First-principles data

Task: estimate the DFT (PBE) result for a rubidium-on-cesium substitution (Rb_Cs) in cubic perovskite caesium cadmium fluoride [Pm-3m] (1 in 8).
Answer: substitution energy 0.05 eV

Task: estimate the DFT (PBEsol) result for a boron-on-carbon substitution (B_C) in Nb5C2N3 [P-6m2] (1 in 8).
Answer: substitution energy 1.36 eV

Q: What does MACE-MPA-0 (machine-learned potential) give for a boron-on-carbon substitution (B_C) (site 4 of 6) in NbSi5C6 [P3m1] (1 in 24)?
A: The substitution energy is 1.74 eV.

Q: What does RPBE give for a chlorine-on-oxygen substitution (Cl_O) (site 2 of 3) in MgZn5O6 [P31m] (1 in 18) (remark: doubtful: it includes the strain energy of another functional's geometry)?
A: The substitution energy is 2.09 eV.

Q: What does DFT (PBEsol) give for a sulfur-on-tellurium substitution (S_Te) in Zn4TeSe3 [P-43m] (1 in 4) (remark: doubtful: it includes the strain energy of another functional's geometry)?
A: The substitution energy is -0.93 eV.

Q: What does PET-OMat-S (machine-learned potential) give for a sodium-on-calcium substitution (Na_Ca) in Ca3NbO4 [Pm-3m] (1 in 12)?
A: The substitution energy is 1.16 eV.

Task: estimate the DFT (PBE) result for a strontium-on-potassium substitution (Sr_K) (site 4 of 4) in K6Cl5Br [P2/m] (1 in 12).
Answer: substitution energy 0.89 eV

Q: What does DFT (PBE) give for a phosphorus-on-carbon substitution (P_C) in TaSiC2 [P-4m2] (1 in 16)?
A: The substitution energy is -0.26 eV.

Task: estimate the r2SCAN meta-GGA result for a nickel-on-beryllium substitution (Ni_Be) in antifluorite diberyllium boride (1 in 32) (remark: doubtful: it includes the strain energy of another functional's geometry).
Answer: substitution energy -0.38 eV

Q: What does DFT (PBEsol) give for a gallium-on-silicon substitution (Ga_Si) (4-fold site) in Si2CGe [Pmn21] (1 in 16)?
A: The substitution energy is -0.45 eV.

Q: What does r2SCAN meta-GGA give for an arsenic-on-tin substitution (As_Sn) in half-Heusler ScAuSn (1 in 8) (remark: doubtful: it includes the strain energy of another functional's geometry)?
A: The substitution energy is 0.68 eV.

Q: What does DFT (PBEsol) give for a silver-on-lead substitution (Ag_Pb) (site 2 of 2) in Pb2SnS3 [P21/m] (1 in 8) (remark: doubtful: it includes the strain energy of another functional's geometry)?
A: The substitution energy is 1.27 eV.

Q: What does r2SCAN+rVV10 give for a germanium-on-indium substitution (Ge_In) in YScInN3 [Imm2] (1 in 5) (remark: doubtful: it includes the strain energy of another functional's geometry)?
A: The substitution energy is 1.42 eV.

Q: What does MACE-MPA-0 (machine-learned potential) give for a platinum-on-cobalt substitution (Pt_Co) (next to 12 Co) in FeCo3 [P4/mmm] (1 in 24) (remark: doubtful: it relaxed to a cell whose proportions differ from the given one's by over 8%)?
A: The substitution energy is -0.24 eV.

Task: estimate the optB88-vdW result for Nb substituting for Mo in WMoS2Se2 [P-6m2] (1 in 4).
Answer: substitution energy -0.95 eV

Q: What does PBE+D3(BJ) give for Cl substituting for S (site 1 of 2) in Al2SeS [R3m] (1 in 8)?
A: The substitution energy is 0.95 eV.

Q: What does DFT (PBEsol) give for a silicon-on-carbon substitution (Si_C) in Cr3TaCN3 [P3m1] (1 in 4)?
A: The substitution energy is 2.48 eV.

Task: estimate the DFT (PBEsol) result for Zn substituting for Al (site 3 of 4) in GaAl2N3 [P3m1] (1 in 16).
Answer: substitution energy 4.49 eV

Task: estimate the DFT (PBE) result for a cobalt substitutional (Co_Cu) in copper (1 in 27).
Answer: substitution energy 0.62 eV

Q: What does PBE+D3(BJ) give for a sulfur-on-nitrogen substitution (S_N) (next to 3 Al and 1 Ga) in Ga3AlN2P2 [P3m1] (1 in 8) (remark: doubtful: it includes the strain energy of another functional's geometry)?
A: The substitution energy is -0.62 eV.

Q: What does PET-OMAD-S (machine-learned potential) give for a gallium-on-zinc substitution (Ga_Zn) in lithium zinc antimonide [Cmc21] (1 in 8)?
A: The substitution energy is 0.34 eV.

Q: What does MACE-MPA-0+D3(BJ) (machine-learned potential) give for a tellurium-on-bromine substitution (Te_Br) in CdI2-type magnesium dibromide (under -0.5% of biaxial strain in the (0001) plane, 1 in 18)?
A: The substitution energy is 2.88 eV.

Q: What does r2SCAN+D3(BJ) give for S substituting for P (8-fold site) in Sr3P4 [Cc] (1 in 16) (remark: doubtful: it includes the strain energy of another functional's geometry)?
A: The substitution energy is -0.28 eV.

Q: What does PET-MAD-S 1.6 (machine-learned potential) give for an arsenic-on-tellurium substitution (As_Te) (site 4 of 6) in WMo3Se2Te6 [P3m1] (1 in 18) (remark: doubtful: it includes the strain energy of another functional's geometry)?
A: The substitution energy is 0.15 eV.

Q: What does DFT (PBEsol) give for an antimony-on-germanium substitution (Sb_Ge) in scheelite-type hafnium germanate (1 in 4) (remark: doubtful)?
A: The substitution energy is 2.72 eV.

Q: What does SevenNet-l3i5 (machine-learned potential) give for Cr substituting for Fe in Fe2CoNi5 [Pmmm] (1 in 8)?
A: The substitution energy is -0.05 eV.

Task: estimate the DFT (PBE) result for a copper-on-nickel substitution (Cu_Ni) in Fe3Co2Ni [P-3m1] (1 in 6).
Answer: substitution energy 0.33 eV

Task: estimate the r2SCAN+rVV10 result for a lead-on-antimony substitution (Pb_Sb) (site 2 of 2) in hexagonal GST147 [P-3m1] (1 in 16) (remark: doubtful: it includes the strain energy of another functional's geometry).
Answer: substitution energy -0.53 eV

Task: estimate the SevenNet-0+D3(BJ) (machine-learned potential) result for Ti substituting for In (site 2 of 2) in In2GaAlN4 [I-4] (1 in 8).
Answer: substitution energy -3.20 eV

Q: What does SevenNet-l3i5 (machine-learned potential) give for an oxygen-on-carbon substitution (O_C) (site 2 of 3) in Ti8C5 [R-3m] (1 in 10)?
A: The substitution energy is -2.56 eV.

Q: What does MACE-MPA-0 (machine-learned potential) give for In substituting for Mo (site 3 of 3) in Mo3ReS8 [Pmm2] (1 in 6) (remark: doubtful: it includes the strain energy of another functional's geometry)?
A: The substitution energy is 4.73 eV.

Task: estimate the DFT (PBE) result for a bismuth-on-lead substitution (Bi_Pb) (site 1 of 3) in Pb3Sn2S2Se3 [Cm] (1 in 9) (remark: doubtful: it includes the strain energy of another functional's geometry).
Answer: substitution energy 0.89 eV